Calculated properties

| compound | symmetry | case | theory | DOS near E_F (about ±0.4 eV) [states/eV per atom] |
|---|---|---|---|---|
| PdPS | P213 | neutral P interstitial, 24-atom cell | HISS | 0.307 |
| CoAuCuSn3 | P-3m1, No. 164 | - | HSE06 | 0.362 |
| Sc10C2NCl15 | P1, No. 1 | - | GGA-PBEsol | 0.360 |
| CaCuO2 | P4/mmm | - | PBEsol+D3(BJ) | 0.194 |
| Al4Zr2C5 | R-3m, No. 166 | As at the Al position (site 2 of 2), 1 out of 12 | r²SCAN | 0.089 |
| Pt2Bi3Te | P-3, No. 147 | Br at the Te position, 1 out of 6 | r2SCAN+SOC | 0.432 |
| Zr6Ni2Si5Ge | P1 | far pair | r2SCAN+rVV10 | 0.459 |
| TaMoS3Te | Pm, No. 6 | - | HSE06+D3(BJ) | 0.229 |